Computed values

According to r²SCAN+D3(BJ), the (11-20) surface of BaAg2Al (space group R-3m) (11.4 Å film) has a surface energy of 0.96 J/m².